First-principles data

gaseous CoCp(C2H4)2⁺, doublet, cation of: (cyclopentadienyl)bis(ethylene)cobalt
functional: ωB97X-D3(BJ)
Hirshfeld spin population on each ethylene ligand: 0.01